Simulation summary

Calculations on AlFe4B6 (Cmmm) (element: Al) with DFT-r2SCAN yield a work function of the most stable termination of the lowest-energy surface of 4.77 eV and a plan-view Al share of the lowest-surface-energy plane of 11 %.

Calculations on Zr2Lu3N2 (P-3m1) with DFT-r2SCAN yield a formation energy of -1.13 eV atom⁻¹.

With DFT-HSE06, we obtain for V2P4S13 (P-1) a computed direct gap Eg^dir of 2.38 eV.

With DFT-r2SCAN, we obtain for Ti10GaSb6 (P-31m) a magnetic moment per atom of 0.00 Bohr magnetons per atom.

Calculations on the (010) Bi2CuSbO10Te2 surface (P-1) (slab: large) with the study of adsorption in HSE06 (starting from r2SCAN's structures) yield a CO adsorption energy (HSE06) of -0.78 eV.

With DFT-HSE06, we obtain for MgNa2I2Br2 (Cmmm) a computed E_gap of 4.76 eV.

Calculations on Rh6LaGeAs3 (P-6m2) with DFT-r2SCAN yield a mass density of 10.03 g/cm^3, an energy relative to competing phases of -6 meV atom⁻¹, a cohesive energy per atom of 5.25 eV atom⁻¹ and a density of states at the Fermi level of 0.50 per eV per atom.

With BEEF-vdW, we obtain for ε1-Cu3Ge (Pmmn) (compare: elements) an energy of formation ΔEf at the BEEF-vdW level of 0.014 eV atom⁻¹ and a formation energy uncertainty from the BEEF-vdW ensemble of 0.088 eV atom⁻¹.

Calculations on Zn3As2Se6 (I-43m) with r2SCAN+rVV10 yield an atomic volume of 26.5 Å3/atom.

Calculations on Ti4K7ON7 (Pmc2_1) with r2SCANh yield a formation energy of -1.09 eV atom⁻¹.

With r2SCAN+rVV10, we obtain for Zn5Na2S6 (P-4m2) a formation energy of -1.03 eV atom⁻¹.

Calculations on La4O4SeS2 (Amm2) with G0W0 with spin-orbit coupling yield a computed E_gap of 3.68 eV.

Calculations on GaCu23BiAs7S32 (P-42m) with r2SCANh yield a mass density of 4.60 g/cm^3.

With DFT-r2SCAN, we obtain for Ti2Ge3As (Cmcm) an atomic volume of 16.4 Å3/atom.

With r2SCAN+rVV10, we obtain for TiH6C2P2O6 (P6_3) a computed E_gap of 3.75 eV.

Calculations on the (111) InHgNa2 surface (F-43m) with RPBE (remark: relaxed again to a volume 18% larger than its try's) yield an O adsorption energy (RPBE) of 0.38 eV, a ΔE_CO* (RPBE) of -0.16 eV and a DFT-RPBE adsorption energy of atomic oxygen minus that of CO of 0.54 eV.

Calculations on Bi2S3O12 (C2/c) with DFT-r2SCAN yield a mass density of 4.83 g/cm^3, an energy relative to competing phases of -38 meV atom⁻¹ and a cohesive energy per atom of 4.26 eV atom⁻¹. Measurements on Bi2S3O12 (phase not stated) find a density of 5.08 g/cm³.

Calculations on BeSiN2 (Pmc2_1) with DFT-HSE06 yield a computed direct gap Eg^dir of 7.02 eV, a mass density of 3.28 g/cm^3 and an energy relative to competing phases of -127 meV atom⁻¹. Measurements on BeSiN2 (wurtzite, P63mc) find a density of 3.24 g/cm³ (X-ray density).

Calculations on PbPd5RhMg5 (Pmmm) with DFT-r2SCAN yield a rigidity modulus of 26 GPa and a modulus of elasticity in tension of 72 GPa.

With DFT-r2SCAN, we obtain for ordered ScSb0.5As0.5 (R-3m) a bulk modulus B of 80 GPa.

With DFT-HSE06, we obtain for GaBa2SbO6 (Fm-3m) a computed direct gap Eg^dir of 2.10 eV.

Calculations on InLi6N3 (Cc) with G0W0 with spin-orbit coupling yield a computed E_gap of 2.96 eV.

Calculations on SnRa8O6 (I4/mmm) with DFT-r2SCAN yield a magnetic moment per atom of 0.00 Bohr magnetons per atom.

Calculations on Hf5ScS8 (Cm) with DFT-r2SCAN yield an atomic volume of 19.3 Å3/atom.

With r2SCAN+U, we obtain for W8Cu8AgBa15O48 (Pmm2) a mass density of 7.54 g/cm^3.

With DFT-r2SCAN, we obtain for Sn3PbIr2Ge2 (P2_1/c) a mass density of 10.48 g/cm^3, an energy relative to competing phases of 105 meV atom⁻¹, a cohesive energy per atom of 4.44 eV atom⁻¹ and a density of states at the Fermi level of 0.35 per eV per atom.

With DFT-r2SCAN, we obtain for Ga2LiPN4 (I-4) a rigidity modulus of 113 GPa and a modulus of elasticity in tension of 282 GPa.

With DFT-r2SCAN, we obtain for the (110) Sn4Rh surface (I4_1/acd) an E_surf of 0.73 J/m2.

With DFT-r2SCAN, we obtain for Lu2Ca3Ge5 (Cmcm) a bulk modulus B of 64 GPa.

Calculations on Li4Fe4V4O15(OH) (P1) with r2SCAN+U yield a mass density of 3.74 g/cm^3.

Calculations on CoRb2Te3O12 (R-3m) with r2SCANh yield a computed E_gap of 1.83 eV.

Calculations on ScTa12As8S8 (R3m) with DFT-r2SCAN yield a magnetic moment per atom of 0.00 Bohr magnetons per atom.